| Crystal | Space group | System | experimental value | Method | Remark | Result |
|---|---|---|---|---|---|---|
| orthorhombic ZrVP | Pnma, No. 62 | neutral point defect Vac_V, supercell size: 24 atoms, reference: pure elements | - | DFT (PBE) | doubtful: it includes the strain energy of another functional's geometry | E_form 1.9 eV |
| orthorhombic CoCu | Pmmn, No. 59 | (001) surface plane, film 10.0 angstroms in thickness | - | DFT (PBEsol) | - | total magnetic moment per atom 0.8 μB per atom |
| orthorhombic IrNiGeSi | Pmn2₁, No. 31 | - | - | DFT (PBE) | - | formation energy per atom -0.5 eV atom⁻¹ |
| trigonal Sr₃Zn₆Sb₅As | P31m, No. 157 | - | - | PW91 | - | density of states N(E) averaged over approximately E_F ± 0.4 eV 0.046 states/eV per atom; formation energy referenced to the P-3m1 phases of SrZn₂Sb₂ and SrZn₂As₂ 5.648 meV atom⁻¹ |
| eta2-AlCu | C2/m, No. 12 | - | - | DFT (LDA) | - | density of states N(E) averaged over approximately E_F ± 0.2 eV 0.197 states/eV per atom |
| cubic Al₄Sb₃P | P-43m, No. 215 | - | - | PET-OMat-S (machine-learned potential) | - | cell volume per atom 28 A^3/atom |
| sphalerite (zinc sulfide) | - | - | band gap = 3.7 eV (zincblende, 300 K) | hybrid DFT (HSE06) | - | calculated band-gap energy 3.5 eV |
| rhombohedral Mo₃WS₄Se₄ | R3m, No. 160 | 2D form, 1 layer thick | - | r2SCAN+D3(BJ) | - | energy of cleavage 0.5 J/m2 |
| rhombohedral SrCaO₂ | R-3m, No. 166 | point defect N_O, substitution level 1/14 | - | DFT (r2SCAN) | doubtful | largest on-site spin moment 0.556 Bohr magnetons |
| monoclinic hafnium oxide | P2₁/c, No. 14 | point defect Zr_Hf, substitution level 1/8 | - | PET-OMat-S (machine-learned potential) | - | ΔE_sub 0.3 eV |
| tetragonal Sc₂PCl₃ | P4/mmm, No. 123 | point defect Pb_Sc, substitution level 1/8 | - | DFT (PBEsol) | - | a 5.263 Å; unit-cell parameter c 5.015 Å; mean dopant-site bond length (CN = 6) 2.747 Å; change in cell volume per atom 5.862 % |
| cubic Li₂ZnGe | F-43m, No. 216 | - | - | DFT (PBE) | - | calculated band-gap energy 0.0 eV |
| monoclinic InGa₂AlO₆ | Cm, No. 8 | neutral point defect V_O (next to 1 Ga and 2 In), supercell of 30 atoms | - | HSE06@PBE | - | calculated widest band gap in the vicinity of the Fermi level 3.676 eV; calculated gap between the highest occupied and lowest unoccupied levels 3.676 eV |
| trigonal SnSSe | P3m1, No. 156 | - | - | PBE+D3(BJ) | - | formation energy per atom -0.5 eV atom⁻¹ |
| tetragonal MgCdGe₂P₄ | I-4, No. 82 | - | - | MACE-MPA-0+D3(BJ) (machine-learned potential) | - | θ_D from elastic constants 294.1 K |
| rutile germanium dioxide | - | (101) surface plane, film 9.7 angstroms in thickness | bulk GeO2 (rutile, P42/mnm): optical gap = 5.35 eV (direct-allowed transition) | HSE06@PBE | - | calculated band-gap energy 3.7 eV |